{"formula": "ZrO2 (polar orthorhombic Pca2₁) doped with Ba on 3.12% of the cation sublattice and charge-balanced by vacancies on 1.56% of O sites", "case": "(001)-oriented film at +1% epitaxial strain, biaxial, one Zr31BaO63 special quasirandom structure, uniform switching through the t-phase", "xc": "r2SCAN+rVV10", "remark": "the tetragonal structure is no minimum here, so the path may pass by others", "average anion displacement during polarization switching, measured against the cations [Å]": 0.488, "effective anion charge averaged over the switching path [e]": -1.94}
{"formula": "isolated system of one neutral xenon atom and one neutral osmium atom", "case": "lowest potential curve found, separated-atom asymptote set to zero", "xc": "scalar-relativistic MP2", "remark": "not checked against measurements; lacks spin-orbit coupling, which matters here", "pair interaction energy at an interatomic distance of 2 Å [eV]": 4.877, "pair interaction energy at an interatomic distance of 2.4 Å [eV]": 1.194, "pair interaction energy at an interatomic distance of 2.6 Å [eV]": 0.600, "pair interaction energy at an interatomic distance of 2.8 Å [eV]": 0.363, "pair interaction energy at an interatomic distance of 3 Å [eV]": 0.230, "pair interaction energy at an interatomic distance of 3.25 Å [eV]": 0.105}
{"formula": "Ru–CH3NC(CH3)NCH2 bond cleavage in adsorbed Ru(CH3NC(CH3)NCH2) on Ru(10-15), with both fragments staying adsorbed", "xc": "optB88-vdW//rev-vdW-DF2", "remark": "the same calculation in rev-vdW-DF2 missed its lab check; the barrier may be too low, as DFT didn't follow the whole path", "reaction barrier measured from the adsorbed reactant [eV]": 0.71}
{"formula": "Hf2Si2O5N2 (amorphous)", "case": "reaction Hf-N + HF → Hf-F + H-N of one molecule with one Hf-N bond, at a typical Hf–N linkage of 2.21 Å, target Hf bonded to 5 O and 1 N, leaving N to 1 Si and 3 Hf, with Hf–N–X angles of 99°, 104° and 120°", "xc": "PBE0-D3(BJ) on r2SCAN+rVV10 geometries", "remark": "a learned potential made the glass; the molecule splits at another bond first; the attacked bond doesn't fully break", "calculated cell bandgap at the Γ point after the reaction [eV]": 5.47}
{"formula": "aminated (001) surface of monoclinic HfO2, with 3.8 bridging NH2 and 3.8 bridging OH per nm²", "case": "etch step HBr(g) → Br (on 1 Hf) + H (on 1 O) (HBr splitting its H-Br bond, starting over Hf and O), surface area of 1.06 nm² per cell", "xc": "HSE06-D3(BJ)//r2SCAN+rVV10", "remark": "not checked against measurements; the surface is metastable, as it has a lower form", "reaction energy from the separated reactants to the product [eV]": -1.64}
{"formula": "β1-Cu3Al", "sg": "Fm-3m", "xc": "TASK", "remark": "not checked against measurements; the lattice has imaginary phonons at 295 K in one or more functionals", "A_FS (sum of spin-up and spin-down) [Å⁻²]": 42.3, "v_F (Fermi-surface average) [×10⁵ m/s]": 13.2, "electronic density of states at the Fermi energy, N(E_F) [states/(eV atom)]": 0.240}
{"formula": "InGaZnO4 (amorphous, low density, 5.53 g/cm³)", "case": "In atom (neighbours O at 2.05, 2.07, 2.11 and 2.12 Å; nearest metal Zn at 3.09 Å; 2.28 Å from the defect) at an O vacancy (charge +1; the missing O was bonded to 1 In, 1 Ga and 2 Zn; nearest metals Ga at 1.8 Å, Zn at 2.0 Å, In at 2.3 Å, Zn at 2.6 Å and Ga at 3.5 Å)", "xc": "HSE06 on r2SCAN geometries", "remark": "not checked against measurements; a learned potential made the glass; this method's Ga and In couplings were 30 to 70% too small in two measured radicals; the isotropic part lacks core polarization; this form is never the stable one in HSE06", "isotropic ¹¹⁵In HFCC [MHz]": 461, "principal hyperfine parameter A_ii of ¹¹⁵In (smallest in magnitude) [MHz]": 446, "A_mid(¹¹⁵In) (hyperfine principal value of intermediate magnitude) [MHz]": 449, "strongest principal hyperfine coupling to the indium-115 nucleus [MHz]": 489}
{"formula": "amorphous SiO2 surface with an OH density of 4.1 nm⁻²", "case": "reaction O-H* + Ru(EtCp)2 → O-Ru(EtCp)* + EtCpH (Ru(EtCp)2 = bis(ethylcyclopentadienyl)ruthenium) at a full inhibitor layer of 2,2,6,6-tetramethyl-3,5-heptanedione (enol) (bound by Hthd + OH* → C11H19O2* + H2O; 1.4 per nm²), A = 1.45 nm² per cell", "xc": "rev-vdW-DF2//r2SCAN+rVV10", "remark": "not checked against measurements; one patch of a glass that a learned potential made; the reference layer relaxed to a lower form; the slab has a lower form", "transition-state energy relative to the separated reactants [eV]": 2.36, "activation barrier relative to the adsorbed state [eV]": 3.12, "ΔE_r for forming the adsorbed products from the non-interacting reactants [eV]": 1.74, "reaction energy from the separated reactants to the separated products [eV]": 3.02}
{"formula": "the aqueous cleavage of the Si-O bond of Si(OSiH3)F2-OSiH3 (a cluster model of SiO2) by HF with H3PO4", "case": "3 further explicit waters, etchant at 1 mol/L, its parts already together, associative path", "xc": "PBE0-D3(BJ)/SMD//B3LYP-D4", "remark": "this method missed its lab check", "activation free energy at 25 °C (largest rise from the reactants or any earlier minimum) [kJ mol⁻¹]": 57.3, "log10 of the reaction rate per bond in 1/s from the Eyring equation at 25 °C with the preassociated etchant complex at 1 M": 2.8}
{"formula": "Ir", "sg": "Fm-3m, No. 225", "case": "under (111)[1-10] shear, all other stress components relaxed", "xc": "r²SCAN", "minimum eigenvalue of the acoustic tensor at 10.5% shear strain [GPa]": 105.8}
{"formula": "indium zinc oxide (amorphous, 1 In per 3 Zn)", "case": "Zn atom (neighbours O at 1.97, 2.05, 2.14, 2.17 and 2.17 Å; nearest metal Zn at 2.78 Å), melt-quench model no. 1, without defects", "xc": "r2SCAN ΔSCF", "remark": "not checked against measurements; a learned potential made the glass", "Zn 2p binding energy relative to the average for zinc in the defect-free film [eV]": -0.13}
{"formula": "fifth transition state in the aqueous cleavage of the Si-N bond of Si(OSiH3)(NH2)2-NHSiH3 (a cluster model of silicon oxynitride) by water (helped by H3PO4)", "case": "3 further explicit waters, etchant at 1 mol/L, associative path; at this point: Si-O breaks", "xc": "ωB97M-V/SMD//B3LYP-D4", "Wiberg bond index of the Si–N bond to the leaving group": 0.74, "partial charge on the central Si from IAO population analysis [e]": 1.79, "leaving-nitrogen IAO charge [e]": -1.20}
{"formula": "zinc-blende AlP", "sg": "F-43m", "case": "S on P's site, charge +1, no free-carrier scattering, 1e20 defects/cm³", "xc": "PBEsol (partly with r2SCAN force constants) + T-matrix and Boltzmann transport", "remark": "the same calculation in r2SCAN missed its lab check on dopants that give free carriers; the defect's scattering is probably a little low", "thermal conductivity (lattice part, 200 K) [W m⁻¹ K⁻¹]": 137, "thermal conductivity (lattice part, 400 K) [W m⁻¹ K⁻¹]": 54.4, "thermal conductivity (lattice part, 600 K) [W m⁻¹ K⁻¹]": 33.1}
{"formula": "the gas-phase reaction Zr(NMe2) → Zr + NMe2", "xc": "a collision-limit estimate on CCSD(T)//PBE0-D3(BJ)", "remark": "not checked against measurements; a ground state's spin is unsure; spin-orbit coupling is treated only roughly", "log10 of the upper-bound first-order rate constant (s⁻¹) in the high-pressure limit at 200 °C": -21.2, "log10 of the upper-bound first-order rate constant (s⁻¹) in the high-pressure limit at 300 °C": -14.6, "log10 of the upper-bound first-order rate constant (s⁻¹) in the high-pressure limit at 400 °C": -9.9}
{"formula": "bare tungsten(110)", "case": "reaction MoCl5 → MoCl4* + Cl* at a full inhibitor layer of bis(dimethylamino)dimethylsilane (bound by SiMe2(NMe2)2 → SiC4H12N* + C2H6N*; 1.3 per nm²), A = 1.48 nm², P = 10 Pa", "xc": "transition-state theory on rev-vdW-DF2//r2SCAN+rVV10", "remark": "not checked against measurements; an unconfirmed saddle; the adsorbed precursor is ionized, so this holds only at about one per cell; the inhibitors move aside, over an unknown barrier; with estimated vibrations", "lg(r_net / s⁻¹) per site, competing pathways excluded, T = 250 °C": 4.1, "lg(r_net / s⁻¹) per site, competing pathways excluded, T = 400 °C": 4.1, "lg(r_net / s⁻¹) per site, competing pathways excluded, T = 550 °C": 4.0}
{"formula": "gas-phase negative ion formation via e⁻ + MoO2ClBr → MoO2Cl + Br⁻", "xc": "r2SCAN-D4//ωB97X-D3(BJ)", "remark": "not checked against measurements", "0 K thermochemical limit for the reaction [eV]": 0.46}
{"formula": "gas-phase oxidative addition Rh(acac)(CO) + N2H4 → Rh(acac)(NH2)2(CO)", "case": "acac: acetylacetonate", "xc": "transition-state theory with Eckart tunneling on PW6B95-D3(BJ)//ωB97X-D3(BJ)", "remark": "the same calculation in ωB97M-V missed its lab check on rates; spin-contaminated; may be far slower at low pressure", "log10 rate constant (cm3 molecule-1 s-1, 100 °C, high-P limit)": -20.5, "log10 rate constant (cm3 molecule-1 s-1, 200 °C, high-P limit)": -19.2, "log10 rate constant (cm3 molecule-1 s-1, 300 °C, high-P limit)": -18.4, "log10 rate constant (cm3 molecule-1 s-1, 400 °C, high-P limit)": -17.7}
{"formula": "diamond cubic Si", "sg": "Fd-3m", "case": "Ge on Si's site next to interstitial N, charge +1, Cs symmetry, local vibrational mode: the 2nd highest of 2", "xc": "RPBE at r2SCAN's lattice", "ω_harm (64-site cell, 1 k-point) [1/cm]": 814}
{"formula": "the fcc Ir(111) / C54 TiSi2(001) junction", "case": "listed from the bottom up, matched at 3:1 surface cells, strained by up to 0.7%, close-packed rows parallel, with a the shortest axis and c the longest", "xc": "PBEsol + Landauer transport", "remark": "the same calculation in r2SCAN missed its lab check on sharp joins of pure metals; an idealized interface", "resistance-area product [fΩ m²]": 1.44, "average electron reflection coefficient, incident from the bottom Ir [%]": 79.9, "average reflection probability of electrons arriving from the overlying TiSi2 [%]": 30.9, "Landauer conductance per unit area [×10¹⁵ S/m²]": 0.3837}
{"formula": "1.5×10²¹ cm⁻³ In-doped Si3Ge (P-4m2 host, Ge-site dopant fraction 12.5%)", "case": "chemically ordered alloy, periodic neutral impurities, r2SCAN lattice of the undoped host, spin-orbit coupling neglected", "xc": "TASK on r2SCAN geometries", "remark": "not checked against measurements", "E_V(doped) − E_V(undoped) with the host cores aligned [eV]": 0.313, "band-unfolding weight of the VBM state [%]": 86, "proportion of the VBM wavefunction residing on In [%]": 10, "conduction-band shift ΔE_c relative to the undoped crystal, aligned at the host cores [eV]": 0.110, "spectral weight retained by the conduction band edge [%]": 96, "In-projected weight of the conduction-band edge [%]": 4.4}
{"formula": "single Hf dopant replacing a host atom 4.4 Å under the Mo(110) surface", "xc": "rev-vdW-DF2", "remark": "this method missed its lab check on pure metals", "Hf_Mo defect formation energy with chemical potentials from solid Hf and solid Mo [eV]": -0.50}
{"formula": "hydroxylated α-Al2O3(0001), with 15.3 bridging OH per nm²", "case": "band of the symmetric C-H stretch of CH3 bonded to Si (2 modes per cell) at the reacting site after the step O-H* + SiMe2(NMe2)2 → O-SiMe2(NMe2)* + HNMe2, 1.4 nm² cell", "xc": "r2SCAN+rVV10", "remark": "such values missed their lab check in r2SCAN+rVV10; the product may have lower forms", "intensity-weighted harmonic frequency ΣI_iω_i/ΣI_i [1/cm]": 3005, "anharmonic wavenumber ν̃_anh (Morse approximation) [1/cm]": 2877, "harmonic band position after H → D exchange [1/cm]": 2159}
{"formula": "hexagonal ZnO (P63mc) in which H substitutes for 2.08% of the O (dopant concentration 8.8×10²⁰ cm⁻³)", "case": "periodically repeated neutral impurity with 3m point symmetry, at the pure host's r2SCAN lattice constants, SOC not included", "xc": "TASK on r2SCAN geometries", "remark": "the same calculation in HSE06 missed its lab check; another form is close in energy, and other methods may prefer it", "calculated ΔE_g (undoped host, same electron density, jellium background) [eV]": -0.045, "absorption-edge blueshift for the pristine host with as many added electrons and a uniform compensating background [eV]": 1.059, "electron optical effective mass (undoped host, same electron concentration, jellium background) [m₀]": 0.431, "Drude plasma frequency of the pristine host with the same electron concentration and a uniform compensating background [eV]": 1.68}
{"formula": "outdiffusion of atomic fluorine at the aluminum/scandium-terminated Al3Sc(111) surface", "case": "1.1 F atoms/nm², from the most stable subsurface site within 2.15 Å of the surface to the most stable surface site", "xc": "r2SCAN+rVV10 + harmonic transition-state theory on rescaled rev-vdW-DF2 geometries and vibrations", "remark": "not checked against measurements", "common logarithm of the first-order rate constant (s⁻¹) at 200 °C": 11.4, "common logarithm of the first-order rate constant (s⁻¹) at 300 °C": 11.6, "common logarithm of the first-order rate constant (s⁻¹) at 400 °C": 11.7}